Calculated properties

Calculations on tetragonal CMnMo (#123) with DFT (r2SCAN) yield a density of 7.48 g/cm³, an energy above competing phases of 137 meV/atom, a cohesive energy of 5.47 eV/atom and a states at Fermi level of 0.53 per eV per atom.

Calculations on MnFe2Ir (P4/mmm) with DFT (r2SCAN) yield a largest atomic moment of 3.66 μB, a magnetisation of 0.42 T, a size of the spin polarisation at Fermi level of 66 % and a lead of parallel spins over the best other order of -198.4 meV per magnetic atom.

Calculations on rhombohedral Ag₅In₂La (#166) with DFT (r2SCAN) yield an energy of formation of -0.19 eV per atom.

With r²SCAN+rVV10, we obtain for monoclinic AsBi (#12) a net moment of 0.00 μB per atom.

Calculations on triclinic Cs₄In₄O₁₅Si₄ (#1) with r²SCANh yield an energy of formation of -2.29 eV per atom.

Calculations on triclinic AlN₅Sr₃W (#2) with DFT (r2SCAN) yield an energy of formation of -1.24 eV per atom.

With r²SCAN+rVV10, we obtain for monoclinic AgAsInO₅ (#12) a theoretical least direct gap of 0.75 eV.

With DFT (r2SCAN), we obtain for tetragonal FeMnMo (#91) a net moment of 0.77 μB per atom.